Calculations on ordered MnGa₀.₈Al₀.₂ [P4/mmm] with DFT (r2SCAN) yield a density of 6.85 g/cm³, an energy above competing phases of 1 meV/atom, a cohesive energy of 3.36 eV/atom and a states at Fermi level of 0.34 per eV per atom.